* F/Si₀.₅Ge₀.₅(100)-(2×1) at a coverage of one F on each dimer atom, etch step (*GeF)(*Si)2SiF + F2(g) → (*Si)2SiF2 + *GeF2 (F2 breaking the Si-Ge dimer bond), Si site with initial bond lengths Si–F 1.59 Å, Si–Si 2.35 and 2.35 Å, Si–Ge 2.47 Å, cleavage of the 2.47 Å bond, 1.22 nm² surface cell: r2SCAN+rVV10 (remark: its k-points omit Γ, so the gap may be too wide; one random arrangement of the alloy) energy of the highest occupied state of the initial slab, referenced to vacuum -7.05 eV, energy of the lowest unoccupied state of the initial slab, referenced to vacuum -5.64 eV, highest occupied energy level of the slab relative to vacuum after the reaction step and removal of any gaseous product -7.05 eV, lowest unoccupied eigenvalue of the reacted slab, referenced to the vacuum level, with no gas-phase products present -5.57 eV
* amorphous SiO₂ with a surface OH density of 4.1 nm⁻², reaction O-H* + O-PO(OMe)2* → (O)2PO(OMe)* + MeOH (later ligand exchange; following O-H* + PO(OMe)3 → O-PO(OMe)2* + MeOH; the grafted P is bonded to one O of the surface), simulation cell of area 1.45 nm²: r2SCAN+rVV10 (remark: one patch of a glass that a learned potential made) energy of the slab's highest occupied state with respect to vacuum prior to reaction -7.75 eV, E_LUMO of the slab vs. vacuum (before the step) -1.61 eV, Δμ_⊥ per cell (TS minus unreacted surface, positive toward vacuum) 0.04 e Å
* (100) germanium with a 2×1 dimer reconstruction and every dimer atom singly Br-terminated, etch step (*Ge)2(*GeBr)GeBr + HF(g) → (*Ge)2(*GeBr)GeF + HBr(g) (HF replacing Br), in-plane cell area of 1.28 nm²: r2SCAN+rVV10 (remark: its k-points omit Γ, so the gap may be too wide) energy of the highest occupied state of the initial slab, referenced to vacuum -6.04 eV, energy of the lowest unoccupied state of the initial slab, referenced to vacuum -4.78 eV, highest occupied energy level of the slab relative to vacuum after the reaction step and removal of any gaseous product -6.15 eV
* bare β-Si3N4(0001), reaction Ti(NMe2)4 → Ti(NMe2)3* + NMe2* (dissociative adsorption), simulation cell of area 1.50 nm²: r2SCAN+rVV10 energy of the slab's highest occupied state with respect to vacuum prior to reaction -6.21 eV, E_LUMO of the slab vs. vacuum (before the step) -3.34 eV, Δμ_⊥ per cell (TS minus unreacted surface, positive toward vacuum) 1.72 e Å